Calculated properties

Crystal & Space group & System & Method & Remark & Result \\
\hline
alpha-Ta₅Si₃ & - & - & PBE & - & N(E) within ~0.4 eV of EF 0.355 states/eV per atom \\
YScGaN₃ & P3m1, trigonal & C on the N site (next to 3 Ga and 3 Y), doped at 1 in 12, biaxially strained by -3% in the (0001) plane & PBE & doubtful: the moment doesn't fit the electron count, so bands are partly filled on this k-mesh & total spin magnetic moment of the cell 0.789 μ_B; maximum site-projected spin moment 0.234 μ_B \\